Simulation summary

formula & symmetry & system & theory & result \\
\hline
Cd2Zn3Se5 & R3m & - & HSE12 & calculated max. energy gap near E$_{F}$ 2.054 eV; calculated E$_{gap}$ (HOMO-LUMO) 2.054 eV \\
Ca$_{2}$LaSe$_{3}$ & P$\bar{3}$m1 & S incorporated on the Se sublattice (next to 3 Ca and 3 La), on 1 of 12 sublattice sites & PBEsol & ΔE$_{sub}$ -0.33 eV \\